Calculated properties

| formula | space group | theory | largest spin moment within a sphere [μB] |
|---|---|---|---|
| Sr$_2$MnPd$_3$As$_4$ | P$\bar{4}$m2, No. 115 | r2SCAN | 4.02 |